First-principles data

## individual Ru atom on a free-standing 1H-MoSe₂ monolayer in which O occupies one Se site of the upper Se plane
r²SCAN+rVV10 results
remark: not checked against measurements; assumes that the spin changes freely
barrier to cross the sheet from its most stable binding site: 1.56 eV